DFT results

fluorinated bixbyite In2O3(111), with 3.4 F per nm², reaction In* + 3 F* + 3 CH4(g) → In vacancy + In(CH3)3(g) + 3 HF(g) at a top In atom (originally bonded to 3 O and 3 F), 1.78 nm² cell by HSE06-D3(BJ)//r2SCAN+rVV10 (remark: r2SCAN+rVV10 missed its lab check on which materials etch) -> overall energy of reaction per atom etched 8.47 eV
amorphous In-Zn oxide (In:Zn = 1:3), Zn atom (with a share of the trapped electrons; neighbours O at 1.94 and 2.10 Å; nearest metal Zn at 2.40 Å; 4.4 Å from the defect) at an O vacancy holding one H (charge -1; as H on metal; the missing O was bonded to 2 In and 2 Zn; nearest metals Zn at 1.8 Å, In at 2.0 Å, In at 2.3 Å, Zn at 2.4 Å and Zn at 3.3 Å) by HSE06 on r2SCAN geometries (remark: such values missed their lab check; a learned potential made the glass; it may ionize in a larger cell; metals trap two of the electrons, and in HSE06 such forms are almost never as stable as charge +1) -> ⁶⁷Zn NQCC (C_Q) 35.1 MHz, electric field gradient asymmetry parameter 0.89
an adlayer of atomic P on Rh(111), 1.01 nm² cell by rev-vdW-DF2 (remark: the surface itself rearranges; lies above a mixture of thinner and denser layers in rev-vdW-DF2) -> work function at a coverage of 17.9 per nm² 4.93 eV, Δq_Bader per adsorbate (mean, negative for electron gain) at 17.9 nm⁻² 0.06 e
isolated neutral P–Re atom pair, lowest electronic state found, relative to the separated-atom limit by scalar-relativistic LDA (remark: not checked against measurements) -> interatomic potential energy U(r) at r = 0.6 Å 856.6 eV, interatomic potential energy U(r) at r = 0.7 Å 504.4 eV, interatomic potential energy U(r) at r = 0.8 Å 308.5 eV
HfO2 in the monoclinic P21/c structure with 1.56% O-site vacancies, uncompensated, clamping: polar-phase (001) plane at +2% biaxial strain, orientation: lowest in energy for this phase, cell: Hf32O63 by r2SCAN+rVV10 -> lattice angle β 99.7 degrees, volume per cation site 34.39 Å3, mean of the two in-plane normal stresses (positive in tension) -0.1 GPa
amorphous InGaZnO4, Ga atom (bonded to 5 O; 3.95 Å from the defect) at interstitial H (charge -1; as H on metal; nearest metals Zn at 1.6 Å, Ga at 1.7 Å, Zn at 3.0 Å, Zn at 3.2 Å and Ga at 3.3 Å) by HSE06 on r2SCAN geometries (remark: such values missed their lab check; a learned potential made the glass; usually not the lowest form at this charge) -> quadrupole interaction constant C_Q of the ⁷¹Ga nucleus 14.8 MHz
Ir [Fm-3m, #225], suspended (111)-oriented film, 0.67 nm in thickness,, 3 monolayers, 300 K, transport along [10-1] by PBEsol + non-self-consistent spin-orbit coupling on rescaled r2SCAN geometries (remark: not checked against measurements) -> G_ball/W (ΔEF = -0.2 eV) 17.3 G₀/nm, G_ball/W (ΔEF = -0.1 eV) 17.5 G₀/nm, G_ball/W (ΔEF = +0.1 eV) 16.2 G₀/nm, G_ball/W (ΔEF = +0.2 eV) 14.3 G₀/nm
a-InZnO (In:Zn = 1:1), O atom (neighbours In at 1.97 Å (which has 5 O), In at 2.08 Å (6 O), In at 2.12 Å (6 O); 3.8 Å from the defect) at an O vacancy (charge +2; the missing O was bonded to 3 In and 1 Zn; nearest metals In at 2.1 Å, Zn at 2.5 Å, In at 2.6 Å, In at 2.6 Å and In at 3.5 Å) by r2SCAN with half a core hole (remark: such values missed their lab check; a learned potential made the glass; includes a lasting rearrangement of the glass) -> O K-edge onset energy relative to that of the same atom in the defect-free cell -0.28 eV, O K-edge NEXAFS centroid shift referenced to the same atom without the defect 0.44 eV
TiB2 [P6/mmm, #191], Co diffusing by the vacancy mechanism, occupying the Ti lattice site, associated with a missing Ti atom by HSE06 on r2SCAN geometries (remark: not checked against measurements; a hybrid on so coarse a k-mesh is unreliable in a metal; activation energies built on it missed their lab check) -> migration barrier within the (001) plane 5.13 eV
t-ZrO2 (space group P42/nmc) co-doped with 3.12% La and 3.12% Gd on cation sites plus 1.56% compensating V_O per O site, unstressed, disorder represented by a single Zr30LaGdO63 quasirandom cell by DFT-LDA (remark: not checked against measurements) -> ε∞ (mean) 5.53
SiH3F/t-MoSi2(112) (Si-terminated) by optB88-vdW//rev-vdW-DF2 (remark: the same calculation in rev-vdW-DF2 missed its lab check on binding energies) -> harmonic Gibbs free energy of adsorption at 10 Pa and 200 °C 0.73 eV, harmonic Gibbs free energy of adsorption at 10 Pa and 300 °C 0.93 eV, harmonic Gibbs free energy of adsorption at 10 Pa and 400 °C 1.13 eV
methylated amorphous SiO2 as a model for SiOCH, with 2.8 Si–CH3 nm⁻² and 1.4 OH nm⁻², reaction O-H* + MoCp2H2 → O-MoH2(C5H5)* + CpH (MoCp2H2 = bis(cyclopentadienyl)dihydridomolybdenum), 1.45 nm² supercell by ωB97M-V//r2SCAN+rVV10 (remark: r2SCAN+rVV10 missed its lab check on barriers; one patch of a glass that a learned potential made; the slab may have a lower form) -> transition-state energy relative to the adsorbed state 2.08 eV, TS energy relative to separated reactants 1.13 eV
molybdenum interstitial in amorphous TiO2, charge +3 e, most stable site in each amorphous cell, cell-averaged by r²SCAN (remark: this method missed its lab check; a learned potential made the glass) -> nearest-neighbor distance of Mo 2.02 Å
Ni [Fm-3m, #225], Cu_Ni at the 1/2⟨110⟩ edge dislocation, Burgers vector b = 1/2⟨110⟩, ξ = ⟨112⟩, glide on (111), linear defect density of 1 per 8.7 Å by RPBE (remark: the same calculation in r2SCAN missed its lab check) -> defect–dislocation interaction energy, with attraction counted as positive 0.11 eV
amorphous InGaZnO_x (In/Ga/Zn molar ratio 10/1/1), In atom (bonded to 5 O; to 6 O without the defect; 2.40 Å from the defect) at an O vacancy (charge +2; the missing O was bonded to 3 In; nearest metals In at 2.4 Å, In at 2.6 Å, In at 2.9 Å, In at 2.9 Å and Zn at 3.2 Å) by r²SCAN (remark: not checked against measurements; a learned potential made the glass; without the cell's charged background, about 0.2 eV higher per unit of positive charge; with the core hole its sign may differ) -> In 1s XPS binding energy shift (initial-state approximation) referenced to the mean of all In sites in the defect-free film 0.44 eV, change in the atom's initial-state In 1s binding energy on introducing the defect 0.62 eV
amorphous InGaZnO_x (In/Ga/Zn molar ratio 4/1/1), O atom (bonded to 2 In, 1 Ga and 1 Zn; 3.58 Å from the defect) at interstitial H (charge +1; as a hydroxyl; nearest metals In at 2.4 Å, In at 2.8 Å, In at 2.8 Å, In at 2.9 Å and Ga at 3.0 Å) by HSE06 on r2SCAN geometries (remark: such values missed their lab check; a learned potential made the glass) -> ¹⁷O quadrupole coupling constant (C_Q) -2.52 MHz
B1 MgO with 8 substitutional Sr on the Mg sublattice per 16-formula-unit supercell, space group P1, single quasi-random configuration, relaxed stress-free cell, referred to pseudocubic axes a ≤ b ≤ c by GGA-PBEsol (remark: the same calculation in PBEsol on the r2SCAN+rVV10 structure missed its lab check) -> a-axis high-frequency permittivity ε∞ 3.65, electronic dielectric constant ε∞ along b 3.63, clamped-ion dielectric constant in the c direction 3.63
amorphous HfO2 with 6.7 F/nm², etch step *HfF4 + HF(g) → *HfF4-F + H (on 1 O) (HF splitting its H-F bond), one Hf at the site coordinated before the step to O at 1.96, 2.03 and 2.03 Å and F at 2.16, 2.18, 2.25 and 2.43 Å, 1.19 nm² simulation cell by RPBE//r2SCAN+rVV10 (remark: not checked against measurements; one patch of a glass that a learned potential made; one site of one small amorphous model; other bonds change too; the product isn't quite the equation's; the surface is metastable, as it has a lower form) -> reaction energy with the separated reactants as the zero of energy -0.16 eV
isolated neutral F–Cs atom pair, lowest state found, impact parameter b = 0, vs. Ecm by scalar-relativistic r2SCAN (remark: not checked against measurements) -> minimum approach distance at an energy of 1000 eV 0.4928 Å, minimum approach distance at an energy of 3000 eV 0.3252 Å
TaN [P-6m2, #187], interstitial O atom, lowest-energy site, O coordinated by 3 Ta and 6 N, relative to gas-phase O2 by r2SCAN+rVV10 on rescaled r2SCAN geometries (remark: not checked against measurements) -> dissolution energy neglecting zero-point vibrations 0.04 eV, solution energy E_sol with r²SCAN ZPE 0.13 eV
amorphous Si3N4 with 4.3 NH2 and 4.3 NH per 100 Å² of surface, reaction [C6H5S]* + MoCl5 → Cl* + [C6H5S]MoCl4 at a full inhibitor layer of benzenethiol (bound by PhSH + NH2* → C6H5S* + NH3; 3.4 per nm²), 1.16 nm² slab cell, gas phase at 10 Pa by transition-state theory on HSE06-D3(BJ)//r2SCAN+rVV10 (remark: not checked against measurements; from a constrained structure, not a true saddle; its edge-sharing tetrahedra may be unusually reactive; one patch of a glass that a learned potential made; the slab has a lower form; with estimated vibrations) -> Arrhenius Ea of the reaction from the adsorbed state at 400 °C 1.32 eV, log k (base 10, k in s⁻¹) for the surface reaction from the adsorbed state at 400 °C 0.8, log10(k_rev/s⁻¹) at 400 °C -1.1, log10 of the reaction probability at 400 °C -12.1
HfSi2 [Cmcm, #63], interstitial C atom by GGA-PBEsol (remark: not checked against measurements) -> E_f − E_f,min for C sites, Hf-rich limit bounded by zero native defect formation energy 1.17 eV, E_f − E_f,min for C sites, Si-rich limit bounded by zero native defect formation energy 0.87 eV, defect formation energy relative to the lowest-energy C site, with chemical potentials halfway between their extremes 0.55 eV
(Ga, Ta) co-doped anatase TiO2 (2 Ga_Ti + 2 Ta_Ti in 8 f.u.), minimum-energy configuration among those examined, at zero applied stress by r2SCAN+rVV10 (remark: this method missed its lab check; these methods wrongly put other TiO2 phases below rutile) -> energy difference ΔE relative to the rutile structure 32.2 meV per formula unit
wurtzite AlN with 41.7% Sc on the cation sublattice, (0001) film, 0% epitaxial strain, one Al28Sc20N48 SQS supercell by r2SCAN+rVV10 -> effective coordination number (ECN) of Al 4.0, mean interatomic distance from Al to its bonded neighbors 1.912 Å, effective coordination number (ECN) of Sc 4.0, mean interatomic distance from Sc to its bonded neighbors 2.076 Å, effective coordination number (ECN) of N 3.8, mean interatomic distance from N to its bonded neighbors 1.963 Å
bare Cu2O(111), reaction Cu* + HCOOH(g) → Cu vacancy holding 1 H + Cu(HCOO)(g) at a top Cu atom (originally bonded to 1 O), 1.24 nm² cell by HSE06-D3(BJ)//r2SCAN+rVV10 (remark: r2SCAN+rVV10 missed its lab check on which materials etch; its electronic state is in doubt) -> overall energy of reaction per atom etched 3.03 eV
gaseous Mn(CO)5⁻, singlet, anion of: pentacarbonylmanganese by ωB97X-D3(BJ) -> shortest center-to-ligand Mn-C distance 1.791 Å, longest centre–ligand distance r_max(Mn–C) 1.816 Å, minimum bond angle θ(C–Mn–C) 90 degrees, largest C–Mn–C bond angle 180 degrees
isolated neutral Li–Al atom pair, lowest-lying state found, classical elastic scattering, repulsive part of the interaction, vs. relative kinetic energy by scalar-relativistic MP2 (remark: not checked against measurements) -> momentum-transfer cross section at 100 eV 1.34 Å², momentum-transfer cross section at 300 eV 0.628 Å², momentum-transfer cross section at 1000 eV 0.202 Å², momentum-transfer cross section at 3000 eV 0.0608 Å²
an O vacancy near the interface of HfO2/SiO2 on Si(001), 2.6 Å into the amorphous SiO2 from interface 3, the second interface of SiO2 with HfO2, at a site bonded to 1 Hf + 1 Si by HSE (remark: one site in one model) -> total spin magnetic moment (q = 0) 0.00 μB, d_min(Si-Hf) across the vacancy, q = 0 3.08 Å
amorphous InGaZnO_x (In/Ga/Zn molar ratio 5/1/6), Zn atom (neighbours O at 1.94, 1.94, 2.02 and 2.04 Å; nearest metal Zn at 3.04 Å; 4.36 Å from the defect) at interstitial H (charge 0; as H on metal; nearest metals Zn at 1.7 Å, In at 2.5 Å, Zn at 3.1 Å, In at 3.1 Å and In at 3.3 Å) by LAK on r2SCAN geometries (remark: a learned potential made the glass; the structure isn't a minimum in HSE06; this form is never the stable one in HSE06) -> site-projected s spin magnetisation (PAW sphere) -0.001 electrons, p-electron spin moment of the atom within its PAW sphere 0.002 electrons, l = 2 spin population in the atom's PAW augmentation sphere 0.006 electrons
pristine Ru(0001), reaction C6H13S* → C6H13* + S* at a full inhibitor layer of hexanethiol (bound by HexSH → C6H13S* + ½ H2; 5.7 per nm²), 1.57 nm² supercell by r2SCAN+rVV10 -> dTS(S–C) of the bond cleaved in the reaction 2.46 Å, lower bound on the imaginary frequency along the reaction coordinate at the transition state 160 cm^-1
amorphous MoO3 with 4.1 OH per nm² (a model of molybdenum's native oxide), reaction O-[C3H9Si]* + MoO2Cl2 → O-MoOCl2(O[C3H9Si])* at a full inhibitor layer of (dimethylamino)trimethylsilane (bound by SiMe3(NMe2) + H* → SiC3H9* + C2H7N; 2.7 per nm²), 1.46 nm² cell, gas at 10 Pa by transition-state theory on HSE06-D3(BJ)//r2SCAN+rVV10 (remark: not checked against measurements; from a constrained structure, not a true saddle; one patch of a glass that a learned potential made; the product can fall back, so it assumes a further step that takes 1 s; with estimated vibrations) -> log10 of the net turnover frequency in s⁻¹ at 250 °C, neglecting competing reactions -11.3, log10 of the net turnover frequency in s⁻¹ at 400 °C, neglecting competing reactions -11.9, log10 of the net turnover frequency in s⁻¹ at 550 °C, neglecting competing reactions -12.3
CHC(O)CF2O adsorbed on Cu(111) by rev-vdW-DF2 (remark: this method missed its lab check) -> reaction energy of formation from gaseous CH4, H2O, HF and H2 5.93 eV